compound, symmetry, functional, remark, mixing energy relative to CuSi₂P₃ and AgSi₂P₃ in the Imm2 structure [meV/atom]
monoclinic CuAgSi₄P₆, "Cm, No. 8", HSE06, doubtful: it includes the strain energy of another functional's geometry, 8.232